Task: estimate the optB88-vdW//r2SCAN+rVV10 result for the reaction O-H* + HfCp2Me2 → O-Hf(C5H5)2Me* + CH4 (HfCp2Me2 = bis(cyclopentadienyl)dimethylhafnium) on amorphous Al2O3 with 7.2 OH per nm² (1.11 nm² cell) (remark: not checked against measurements; one patch of a glass that a learned potential made; the slab has a lower form).
Answer: reaction energy before product desorption, relative to the separated reactants -2.95 eV, ΔE$_{rxn}$ (separated reactants → separated products) -2.69 eV and product desorption energy 0.25 eV

Q: What does HSE06-D3(BJ)//r2SCAN+rVV10 give for the reaction MoO2Cl* → MoO2* + Cl* (further dissociation; following MoO2Cl2 → MoO2Cl* + Cl*; the grafted Mo is bonded to two O of the surface) on wurtzite-structured ZnO(10-10) with no adsorbates (1.34 nm² surface cell) (remark: not checked against measurements)?
A: The reaction energy (ΔE$_{rxn}$) is 0.10 eV and the reaction energy for forming the product at the most favorable site found is -0.65 eV.

Task: estimate the rev-vdW-DF2 result for the dissociation step *Al(CH3)Cl2 → *AlCl2 + *CH3 on the (111) facet of Cu (remark: this method puts whole depositions too far uphill).
Answer: energy change of the surface reaction, each species adsorbed on its own 0.52 eV

Q: What does r2SCAN+rVV10 give for the reaction Si-CH3 + HF → Si-F + CH4 of one molecule with one Si-CH3 bond in porous OSG (SiCOH) with CH3/Si = 2/3 (Si$_{27}$C$_{18}$O$_{45}$H$_{54}$ cell) (search over bonds of this kind, lowest result) (remark: this method missed its lab check on reaction energies; the glass is a bond-switching model)?
A: The final-state energy relative to the free reactant molecule and pristine glass (by-product in the gas phase, negative if exoergic) is -1.70 eV.

Q: What does r2SCAN+rVV10//rev-vdW-DF2 give for the reaction Rh(EtCp)(chd)* + H* → Rh(chd)* + EtCpH* on Rh(111) (EtCpH: 1-ethylcyclopentadiene, chd: 1,3-cyclohexadiene) (remark: this method puts whole depositions too far uphill; the slab's lower magnetic state isn't used)?
A: The energy change of the surface reaction, each species adsorbed on its own is -1.51 eV.

Task: estimate the RPBE//rev-vdW-DF2 result for scission of surface-bound SiH$_{2}$N(CH$_{3}$)$_{2}$ into surface-bound N(CH$_{3}$)$_{2}$ and SiH$_{2}$ on Mo(111) (remark: not checked against measurements).
Answer: energy change of the surface reaction, each species adsorbed on its own 0.06 eV

Task: estimate the optB88-vdW//rev-vdW-DF2 result for cleavage of hydrogen from surface-bound SiHCl, with SiCl and H both staying adsorbed, on NbSi$_{2}$(10-12) terminated by silicon (remark: not checked against measurements).
Answer: energy change of the surface reaction, each species adsorbed on its own -0.42 eV

Task: estimate the RPBE//rev-vdW-DF2 result for the step in which adsorbed WBr5 and adsorbed SiCl3 react to give adsorbed WBr4 and adsorbed SiBrCl3 on Si-terminated tetragonal WSi2(112) (remark: this method puts whole depositions too far uphill; the surface itself rearranges).
Answer: energy change of the surface reaction, each species adsorbed on its own 0.89 eV

Q: What does rev-vdW-DF2//r2SCAN+rVV10 give for the reaction RuO4 → RuO3* + O* at a full inhibitor layer of methanesulfonic acid (bound by MeSO3H → CH3SO3* + ½ H2; 5.7 per nm²), less one molecule per cell, on clean ruthenium (0001) surface (1.57 nm² supercell) (remark: not checked against measurements; its electronic state is in doubt; the inhibitors move aside, over an unknown barrier)?
A: The reaction energy before product desorption, relative to the separated reactants is -2.64 eV.

Task: estimate the r2SCAN+rVV10//rev-vdW-DF2 result for the reaction AlCl3* → AlCl2* + Cl* on Al/Sc-terminated Al3Sc(111) (remark: this method puts whole depositions too far uphill).
Answer: energy change of the surface reaction, each species adsorbed on its own -0.25 eV

Q: What does optB88-vdW//rev-vdW-DF2 give for CH$_{3}$N(C)CH$_{2}$* ⟶ CH$_{2}$N(C)CH$_{2}$* + H* at the Ni-terminated (100) facet of δ-phase Ni$_{2}$Si (lattice constants b < a < c) (remark: not checked against measurements)?
A: The energy change of the surface reaction, each species adsorbed on its own is 0.43 eV.

Task: estimate the optB88-vdW//rev-vdW-DF2 result for CH$_{3}$C(O)CHC(CH$_{2}$)O* → CH$_{3}$CCHC(CH$_{2}$)O* + O* on Si-precovered Co/Si-terminated CoSi(100) (15.4 Si/nm²) (surface cell area 1.17 nm²) (remark: not checked against measurements; the surface itself rearranges; an adsorbed state may be short-lived).
Answer: energy change of the surface reaction, each species adsorbed on its own -1.20 eV

Task: estimate the r2SCAN+rVV10//rev-vdW-DF2 result for the reaction Al(C2H5)I* → Al(C2H5)* + I* on Al-terminated θ-CuAl2(001) (remark: this method puts whole depositions too far uphill).
Answer: energy change of the surface reaction, each species adsorbed on its own -0.01 eV

Task: estimate the rev-vdW-DF2 result for the decomposition of adsorbed TaNF$_{4}$ to adsorbed TaNF$_{3}$ and adsorbed F on the nitrogen-terminated (10-11) face of ε-TaN (remark: this method puts whole depositions too far uphill).
Answer: energy change of the surface reaction, each species adsorbed on its own -1.05 eV

Task: estimate the rev-vdW-DF2//r2SCAN+rVV10 result for the reaction O-[C3H9Si]* + Ru(EtCp)(NC4H4) → O-Ru(NC4H4)* + [C3H9Si]EtCp (Ru(EtCp)(NC4H4) = (ethylcyclopentadienyl)(pyrrolyl)ruthenium) at a full inhibitor layer of (dimethylamino)trimethylsilane (bound by SiMe3(NMe2) + H* → SiC3H9* + C2H7N; 0.7 per nm²) on methylated amorphous SiO2 (a model of SiOCH), with 2.8 Si-CH3 and 1.4 OH per nm² (1.45 nm² cell) (remark: not checked against measurements; one patch of a glass that a learned potential made; the slab may have a lower form).
Answer: reaction energy before product desorption, relative to the separated reactants 2.22 eV and ΔE$_{rxn}$ (separated reactants → separated products) 3.50 eV

Q: What does rev-vdW-DF2 on r2SCAN+rVV10 geometries give for the reaction Si-C + H2 → Si-H + H-C of one molecule with one Si-C bond in hydrogenated a-SiC containing 42 atom % H (Si$_{40}$C$_{44}$H$_{60}$ supercell) (at one 1.97 Å bond picked for a low transition state, with the attacked Si bonded to 3 C and 1 Si, and the leaving C to 2 H and 2 Si at angles of 103°, 110° and 130° to the bond) (remark: the same calculation in r2SCAN+rVV10 missed its lab check on reaction energies; the glass is a bond-switching model)?
A: The ΔE$_{rxn}$ (vs. free molecule + empty glass, negative = favourable) is -0.10 eV.